Hf2MnNi2 intermetallic (space group #71) was studied in PET-OMat-S (machine-learned potential), where its volume equals 15.4 Å^3/atom.